Calculated properties

At the hybrid DFT (HSE06) level, BPd₃Zr in Pm-3m (remark: without LO-TO splitting) shows a highest zone-center phonon of 481 cm⁻¹.

According to DFT (PBEsol), AlCo₂Ni in P4/mmm (-3% axial strain along [110] at fixed cross-section) (remark: without LO-TO splitting) has a highest zone-center phonon of 401 cm⁻¹.

At the PET-OMat-S (machine-learned potential) level, CuGaRhTi in F-43m (under biaxial strain of +2.4% in the (111) plane) (remark: without LO-TO splitting) shows a highest zone-center phonon of 224 cm⁻¹.

According to DFT (PBEsol), Hf₂RuSi₂ in Immm (remark: without LO-TO splitting) has a highest zone-center phonon of 464 cm⁻¹.

At the DFT (PBEsol) level, PdAuSn in F-43m (remark: without LO-TO splitting) shows a highest zone-center phonon of 166 cm⁻¹.

According to hybrid DFT (HSE06), LaPRh in I4₁md (-2.4% axial strain along [110] at fixed cross-section) (remark: without LO-TO splitting) has a highest zone-center phonon of 340 cm⁻¹.

According to hybrid DFT (HSE06), Pb4SSe2Te in R3m (at 1.5 GPa) (remark: without LO-TO splitting) has a highest zone-center phonon of 206 cm⁻¹.

At the DFT (PBEsol) level, Ta2V2WCr in P4mm (remark: without LO-TO splitting) shows a highest zone-center phonon of 297 cm⁻¹.

According to SevenNet-0 (machine-learned potential), CuZnZr₂ in P4/mmm (at the lattice parameters of Zr₂AuZn) (remark: without LO-TO splitting) has a highest zone-center phonon of 128 cm⁻¹.

At the DFT (r2SCAN) level, Ti3Ru in Immm (remark: without LO-TO splitting) shows a highest zone-center phonon of 283 cm⁻¹.

According to DFT (r2SCAN), AlGa₂Y₆Zn₃ in Immm (ε_[001] = +2.4%, uniaxial) (remark: without LO-TO splitting) has a highest zone-center phonon of 261 cm⁻¹.

At the DFT (r2SCAN) level, Al₄As₄HgSe in R3m (remark: without LO-TO splitting) shows a highest zone-center phonon of 395 cm⁻¹.

At the DFT (PBEsol) level, CdLaMg₄ in P4/mmm (remark: without LO-TO splitting) shows a highest zone-center phonon of 230 cm⁻¹.

At the GFN1-xTB (tight binding) level, GaIn₄P₄Sb in Imm2 (pressurized to 3 GPa) (remark: without LO-TO splitting) shows a highest zone-center phonon of 377 cm⁻¹.

At the DFT (PBEsol) level, IrPt3Rh4 in R-3m (at 3 GPa) (remark: without LO-TO splitting) shows a highest zone-center phonon of 242 cm⁻¹.

At the hybrid DFT (HSE06) level, BaPd₂ in P6/mmm (remark: without LO-TO splitting) shows a highest zone-center phonon of 186 cm⁻¹.

According to rVV10, TiReS2Te2 in P3m1 (remark: without LO-TO splitting) has a highest zone-center phonon of 349 cm⁻¹.

At the HISS level, BaInGeH in P3m1 (on the lattice of SrInGeH) (remark: without LO-TO splitting) shows a highest zone-center phonon of 1112 cm⁻¹.

At the PET-MAD-S 1.6 (machine-learned potential) level, Ca2ZnAl6 in C2/m (remark: without LO-TO splitting) shows a highest zone-center phonon of 353 cm⁻¹.

At the DFT (PBEsol) level, GaLaSe₂ in R-3m (remark: without LO-TO splitting) shows a highest zone-center phonon of 159 cm⁻¹.

At the DFT (PBEsol) level, TiGeO4 in I-4m2 (-1% biaxial strain in the (001) plane) (remark: without LO-TO splitting) shows a highest zone-center phonon of 770 cm⁻¹.

At the BEEF-vdW level, HfZrZn in P63/mmc (remark: without LO-TO splitting) shows a highest zone-center phonon of 180 cm⁻¹.

At the r²SCAN+D3(BJ)-ATM level, IO₆RhSr in P312 (remark: without LO-TO splitting) shows a highest zone-center phonon of 676 cm⁻¹.

According to DFT (PBEsol), Br₆Cs₂IrLi in P-3m1 (remark: without LO-TO splitting) has a highest zone-center phonon of 274 cm⁻¹.

At the DFT (PBEsol) level, KAg2SbSe4 in I-42m (remark: without LO-TO splitting) shows a highest zone-center phonon of 240 cm⁻¹.

According to MACE-MPA-0 (machine-learned potential), C₃Si₂Sn₃ in P3m1 (remark: without LO-TO splitting) has a highest zone-center phonon of 536 cm⁻¹.

According to DFT (PBEsol), K₄O₆SSe in P3m1 (-3% (0001) biaxial strain, out-of-plane dimension fixed) (remark: without LO-TO splitting) has a highest zone-center phonon of 960 cm⁻¹.

According to DFT (r2SCAN), AsI₆InRb₂ in R3 (pressurized to 1 GPa) (remark: without LO-TO splitting) has a highest zone-center phonon of 125 cm⁻¹.

At the DFT (LDA) level, stannite CdCu₂SiTe₄ in I-42m (remark: without LO-TO splitting) shows a highest zone-center phonon of 360 cm⁻¹.

According to DFT (PBEsol), AgAuI₂ in P6₃/mmc (remark: without LO-TO splitting) has a highest zone-center phonon of 212 cm⁻¹.

At the Stillinger-Weber (force field) level, CdHgSe₄Zn₂ in Cm (ε_[100] = -2%, uniaxial) (remark: without LO-TO splitting) shows a highest zone-center phonon of 318 cm⁻¹.

According to DFT (PBEsol), GaAl2BP4 in R3m (+2.4% biaxial strain in the (0001) plane, other dimensions held) (remark: without LO-TO splitting) has a highest zone-center phonon of 706 cm⁻¹.